r2SCAN predicts that Gd₂(SO₄)₃ (space group R-3c) has an effective density of valence states at 300 K of 1.1e+21 per cm³, a distance to the next valence band of its spin of 0.00 eV and a distance to the valence top of the other spin of 0.02 eV.